crystal & case & theory & remark & result \\
\hline
otherwise H-covered Si(001)-2×1, with one C atom just under the site & reaction SiHCl3(g) → SiHCl2* + Cl* (dissociative adsorption) at the two atoms of one dimer (bare Si and bare Si), 2.36 nm² cell & transition-state theory on rev-vdW-DF2//r2SCAN+rVV10 & r2SCAN+rVV10 missed its lab check on barriers & log10 of the number of barrier crossings per second per free site from the gas at 1 Torr, 400 °C 2.3; log10 of the number of barrier crossings per second per free site from the gas at 1 Torr, 600 °C 2.1; log10 of the number of barrier crossings per second per free site from the gas at 1 Torr, 800 °C 2.0; log10 of the number of barrier crossings per second per free site from the gas at 1 Torr, 1000 °C 2.0; log10 of the rate constant in s⁻¹ from the adsorbed state at 400 °C 10.5; log10 of the rate constant in s⁻¹ from the adsorbed state at 600 °C 10.8 \\
H-terminated Si(111) & reaction AsH3(g) + H* → AsH2* + H2(g) (exchange with a surface group; the two bonds swap partners) at a surface Si atom, 1.15 nm² cell & transition-state theory on RPBE//r2SCAN+rVV10 & not checked against measurements & log10 of the number of barrier crossings per second per free site from the gas at 1 Torr and 400 °C -13.0; log10 of the number of barrier crossings per second per free site from the gas at 1 Torr and 600 °C -9.2; log10 of the number of barrier crossings per second per free site from the gas at 1 Torr and 800 °C -6.8; log10 of the number of barrier crossings per second per free site from the gas at 1 Torr and 1000 °C -5.1 \\
α-cristobalite SiO2(101) with 4.9 single silanols per nm² & reaction O-GaMe2* + NH2 → O-GaMe(CH2)* + NH3 (hydrogen abstraction by a radical; following O-H* + GaMe3 → O-GaMe2* + CH4; the grafted Ga is bonded to one O and one OH of the surface), 1.63 nm² cell & transition-state theory on r2SCAN+rVV10 & not checked against measurements; a lower path may exist; depends by tenths of an eV on whether the radical is hydrogen-bonded; depends on whether the radical takes a hydrogen bond & log10 of the number of barrier crossings per second per free site from the gas at 1 Torr and 100 °C 1.7; log10 of the number of barrier crossings per second per free site from the gas at 1 Torr and 200 °C 1.9; log10 of the number of barrier crossings per second per free site from the gas at 1 Torr and 300 °C 2.1; log10 of the number of barrier crossings per second per free site from the gas at 1 Torr and 400 °C 2.2; log10 of the rate constant (s⁻¹) for reaction from the adsorbed state at 100 °C 4.9; log10 of the rate constant (s⁻¹) for reaction from the adsorbed state at 200 °C 6.5 \\
otherwise H-terminated Ge(110) & reaction AsH3(g) → AsH2* + H* (dissociative adsorption) at two bonded surface atoms (bare Ge and bare Ge), 1.36 nm² cell & transition-state theory on HSE06-D3(BJ)//r2SCAN+rVV10 & r2SCAN+rVV10 missed its lab check on barriers & log10 of the number of barrier crossings per second per free site from the gas at 1 Torr, 300 °C 3.1; log10 of the number of barrier crossings per second per free site from the gas at 1 Torr, 400 °C 3.0; log10 of the number of barrier crossings per second per free site from the gas at 1 Torr, 500 °C 2.9; log10 of the rate constant in s⁻¹ from the adsorbed state at 300 °C 6.7; log10 of the rate constant in s⁻¹ from the adsorbed state at 400 °C 7.6; log10 of the rate constant in s⁻¹ from the adsorbed state at 500 °C 8.2 \\